Formula; Symmetry; System; Functional; Result; lab value
ordered In0.75Al0.25Sb; P2/m, #10; +3.6% shear strain between [100] and [010]; HSE; theoretical E_gap 0.00 eV; -
TiMnO4; P2_1/c, #14; +2% biaxial strain in the (001) plane; r²SCAN; electron effective mass 0.62 m0; -
sulphur; P3_221, #154; -; GW (G0W0 from PBE); theoretical E_gap 3.71 eV; S (orthorhombic, Fddd): band gap 2.6 eV
Ag2CuAl; P4/mmm; -; r²SCAN; V/N 15.2 Å³ per atom; -